Within r2SCAN-D4/SMD//B3LYP-D4, the wet-etch step in which H3PO4 in water breaks the Ga-O bond of the Ga2O3 cluster model Ga(OH)2(H2O)-OGa(OH)2(H2O) (explicit solvation by 3 further H2O, 1 mol dm⁻³ etchant, mechanism in which the metal first coordinates the new ligand) (remark: this method missed its lab check; includes the metal's uptake of water; the metal may hold too few waters; forms with a further bridge, which can be much lower, were left out) is found to have a ΔG of the reactant complex vs. separated reactants (25 °C) of -21.9 kJ/mol, a G(TS1) − G(separated reactants) for Ga–O formation at 25 °C of -7.3 kJ/mol, a Gibbs energy with respect to the infinitely separated reactants of the intermediate with the bond intact and a new group other than water coordinated to the metal at 25 °C of -54.7 kJ/mol, a ΔG of TS2 vs. separated reactants (Ga–O cleavage, 25 °C) of -24.5 kJ/mol and a relative Gibbs energy of the post-reaction complex (25 °C, separated reactants as zero) of -41.5 kJ/mol.

Within PBE0-D3(BJ)/SMD//B3LYP-D4, aqueous Si-Ge scission with OH⁻ as the etching species (SiH(GeH3)2-GeH3 cluster for SiGe) (explicit solvation by 3 further H2O, 1 mol dm⁻³ etchant, by an associative mechanism) (remark: this method missed its lab check) is found to have a ΔG of the reactant complex vs. separated reactants (25 °C) of 33.1 kJ/mol, a G(TS1) − G(separated reactants) for Si–O formation at 25 °C of 60.9 kJ/mol, a ΔG(INT1, adduct) at 25 °C relative to separated reactants of 35.2 kJ/mol, a Gibbs free energy change at 25 °C from the separated reactants to the second intermediate, with the bond broken and a new group bonded to the central atom of 34.2 kJ/mol, a free energy of the third activated complex (H transfer) relative to the sum of the individual reactant free energies at 25 °C of 34.0 kJ/mol and a relative Gibbs energy of the post-reaction complex (25 °C, separated reactants as zero) of -26.4 kJ/mol.

Within LC-ωPBE-D3(BJ)/SMD//B3LYP-D4, the aqueous oxidation of the Si-H bond of Si(AsH2)(SiH3)(OH)-H (a cluster model of silicon with arsenic) by HO2⁻ (3 further explicit waters, etchant at 1 mol/L, multistep oxidation) (remark: this method missed its lab check) is found to have a ΔG of the reactant complex vs. separated reactants (25 °C) of -12.8 kJ/mol, a G(TS1) − G(separated reactants) for Si–O formation at 25 °C of 22.1 kJ/mol, a Gibbs free energy change for forming the intermediate adduct from the separated reactants at 25 °C of 2.5 kJ/mol, a G(TS2) − G(separated reactants) at 25 °C (TS2: H–O formation, Si–H and O–O cleavage) of 87.4 kJ/mol and a relative Gibbs energy of the post-reaction complex (25 °C, separated reactants as zero) of -454.1 kJ/mol.

Within PBE0-D3(BJ)/SMD//B3LYP-D4, the aqueous cleavage of the Ge-Si bond of GeH-Si at a corner of a ten-atom cage cut from silicon and capped with H, as on a (111) face, with Si elsewhere (a cluster model of SiGe) by water (3 further explicit waters, in pure water, direct path with no adduct) (remark: this method missed its lab check) is found to have a ΔG of the reactant complex vs. separated reactants (25 °C) of 18.7 kJ/mol, a TS1 Gibbs energy minus the sum of the isolated reactant Gibbs energies (Ge-O formation, Ge-Si scission, T = 25 °C) of 190.4 kJ/mol, a relative Gibbs energy ΔG of the intermediate (bond cleaved, incoming group bound to the central atom, 25 °C, separated reactants as zero) of 175.2 kJ/mol and a relative Gibbs energy of the post-reaction complex (25 °C, separated reactants as zero) of 62.9 kJ/mol.

Within ωB97M-V/SMD//B3LYP-D4, Al-Sb bond oxidation in an aqueous medium with Br2 as the oxidizing agent (AlSb represented by an Al(OH)2(H2O)-SbH2 cluster) (oxidation by a one-step mechanism, 1 mol dm⁻³ etchant, 3 explicit water molecules added) (remark: this method missed its lab check; includes the metal's uptake of water; the metal may hold too few waters) is found to have a ΔG of the reactant complex vs. separated reactants (25 °C) of 6.2 kJ/mol, a Gibbs energy of the transition state relative to the separated reactants (Sb-Br forms, Al-Sb breaks and Br-Br breaks, 25 °C) of 28.7 kJ/mol and a relative Gibbs energy of the post-reaction complex (25 °C, separated reactants as zero) of -331.1 kJ/mol.

the cleavage of the Si-N bond in Si(NH2)3-NHSiH3 (Si3N4 cluster model) by aqueous HF in the presence of acetic acid (extra explicit H2O: 3, etchant: 1 mol/L, preassociated, mechanism: associative) was studied in PBE0-D3(BJ)/SMD//B3LYP-D4 (remark: this method missed its lab check), where its ΔG of the reactant complex vs. separated reactants (25 °C) equals -18.1 kJ/mol, its G(TS1) − G(separated reactants) for Si–F formation at 25 °C equals 1.8 kJ/mol, its ΔG(INT1, adduct) at 25 °C relative to separated reactants equals -56.3 kJ/mol, its Gibbs free energy of the second transition state (H transfer) relative to the separated reactants at 25 °C equals -41.1 kJ/mol, its relative free energy at 25 °C of the adduct formed as the second intermediate, with the sum of the isolated reactants set to zero equals -49.4 kJ/mol and its free energy at 25 °C of the third activated complex (cleavage of the Si-N bond) with the separated reactants taken as zero equals -25.1 kJ/mol.

Within r2SCAN-D4/SMD//B3LYP-D4, the Zr-O bond-breaking reaction in aqueous etching of Zr silicate by the F⁻ ion (cluster model Zr(OH)3-OSi(OH)3) (explicit solvation by 3 further H2O, 1 mol dm⁻³ etchant, mechanism in which the metal first coordinates the new ligand) (remark: this method missed its lab check; includes the metal's uptake of water; the metal may hold too few waters; forms with a further bridge, which can be much lower, were left out) is found to have a ΔG of the reactant complex vs. separated reactants (25 °C) of -46.7 kJ/mol, a G(TS1) − G(separated reactants) for Zr–F formation at 25 °C of -10.0 kJ/mol, a relative free energy ΔG of IM1 at 25 °C (bond still intact, new ligand other than water at the metal centre, separated reactants taken as zero) of -66.6 kJ/mol, a ΔG‡ of TS2 (2 H transfers) measured from the separated reactants at 25 °C of -38.5 kJ/mol, a free energy of intermediate 2, with the bond unbroken and a new non-aqua ligand on the metal centre, relative to the isolated reactants at 25 °C of -41.8 kJ/mol and a free energy at 25 °C of the third activated complex (cleavage of the Zr-O bond) with the separated reactants taken as zero of -22.4 kJ/mol.

Within r2SCAN-D4/SMD//B3LYP-D4, the nucleophilic cleavage by F⁻ of the Si–N bond in the Si(NH2)2(OH)-NH2 cluster model of Si3N4 in aqueous media (explicit solvation by 3 further H2O, 1 mol dm⁻³ etchant, by an associative mechanism) (remark: this method missed its lab check) is found to have a ΔG of the reactant complex vs. separated reactants (25 °C) of 8.9 kJ/mol, a G(TS1) − G(separated reactants) for Si–F formation at 25 °C of 53.8 kJ/mol, a ΔG(INT1, adduct) at 25 °C relative to separated reactants of 34.4 kJ/mol, a Gibbs free energy of the second transition state (H transfer) relative to the separated reactants at 25 °C of 33.8 kJ/mol, a relative free energy at 25 °C of the adduct formed as the second intermediate, with the sum of the isolated reactants set to zero of 22.5 kJ/mol and a Gibbs free energy change from the isolated reactants to the third transition state (coupled Si-N cleavage and H transfer) at 25 °C of 27.0 kJ/mol.

Within r2SCAN-D4/SMD//B3LYP-D4, Si(CH3)3–CH3 + F⁻(aq) (Si–C cleavage, low-k OSG cluster model) (direct reaction in 1 M etchant without forming an adduct, 3 extra explicit solvent waters) (remark: this method missed its lab check) is found to have a ΔG of the reactant complex vs. separated reactants (25 °C) of 27.1 kJ/mol, a Gibbs energy of the transition state relative to the separated reactants (Si-F forms, Si-C breaks and 2 H transfers, 25 °C) of 187.3 kJ/mol and a relative Gibbs energy of the post-reaction complex (25 °C, separated reactants as zero) of -12.3 kJ/mol.

Within LC-ωPBE-D3(BJ)/SMD//B3LYP-D4, Si–O bond cleavage in SiH(OH)2–OSiH3 (hydrogen silsesquioxane cluster model) by HF with H3O⁺ in aqueous solution (extra explicit H2O: 3, etchant: 1 mol/L, preassociated, mechanism: associative) (remark: this method missed its lab check) is found to have a ΔG of the reactant complex vs. separated reactants (25 °C) of 31.3 kJ/mol, a Gibbs free energy difference ΔG at 25 °C of transition state 1 (Si-F formation accompanied by H transfer) with respect to the sum of the isolated reactants of 64.6 kJ/mol, a ΔG(INT1, adduct) at 25 °C relative to separated reactants of 43.9 kJ/mol, a Gibbs free energy of the second transition state (H transfer) relative to the separated reactants at 25 °C of 47.8 kJ/mol, a relative free energy at 25 °C of the adduct formed as the second intermediate, with the sum of the isolated reactants set to zero of 41.2 kJ/mol and a relative Gibbs energy of the post-reaction complex (25 °C, separated reactants as zero) of 17.9 kJ/mol.

aqueous-phase B–O cleavage of the borosilicate glass model BF2–OSi(OH)3 by the HF/H3O⁺ combination (extra explicit H2O: 3, etchant: 1 mol/L, preassociated, mechanism: associative) was studied in ωB97M-V/C-PCM//B3LYP-D4 (remark: this method missed its lab check), where its ΔG of the reactant complex vs. separated reactants (25 °C) equals 31.5 kJ/mol, its Gibbs free energy difference ΔG at 25 °C of transition state 1 (B-F formation accompanied by H transfer) with respect to the sum of the isolated reactants equals 28.6 kJ/mol, its ΔG(INT1, adduct) at 25 °C relative to separated reactants equals -6.1 kJ/mol, its Gibbs free energy of the second transition state (H transfer) relative to the separated reactants at 25 °C equals -1.9 kJ/mol, its relative free energy at 25 °C of the adduct formed as the second intermediate, with the sum of the isolated reactants set to zero equals -6.9 kJ/mol and its relative Gibbs energy of the post-reaction complex (25 °C, separated reactants as zero) equals -11.2 kJ/mol.

the aqueous-phase reaction in which HO2⁻ oxidizes the Ge-Ge bond of the germanium model cluster GeH(GeH3)F-GeH3 (1 M etchant, +3 explicit H2O, multi-step oxidation) was studied in LC-ωPBE-D3(BJ)/SMD//B3LYP-D4 (remark: this method missed its lab check), where its ΔG of the reactant complex vs. separated reactants (25 °C) equals 21.9 kJ/mol, its Gibbs free energy change for forming the intermediate adduct from the separated reactants at 25 °C equals -9.4 kJ/mol, its ΔG(isolated reactants → TS2) at 25 °C (Ge-O forms while Ge-Ge and O-O break in TS2) equals 103.3 kJ/mol and its relative Gibbs energy of the post-reaction complex (25 °C, separated reactants as zero) equals -377.0 kJ/mol.